DFT results

Crystal	Symmetry	System	Theory	Result
HfZr3O8	I-42m	neutral Zr interstitial, 24-atom cell	PBEsol	maximum host-atom displacement 0.261 angstrom
InAlO3	R3c	-	r2SCAN	B_0 191 GPa